Q: What does HSE06 ΔSCF on r2SCAN+rVV10 geometries give for a C atom (in C4H12NO3Si; bonded to 2 H, O and Si) of the adsorbed product of the step O-SiMe2(NMe2)* + O3 → O-SiMe(NMe2)(CH2-OOOH)* (earlier: SiMe2(NMe2)2 binds at O-H and loses NMe2 as HNMe2) on α-cristobalite SiO2(101) with 4.9 single silanols per nm² (coverage 0.61 per nm²) (remark: its lab check passed, but had no case like this; the product may have lower forms)?
A: The BE(C 1s) relative to E_vac of the surface prior to adsorption (single-line experimental calibration) is 291.66 eV.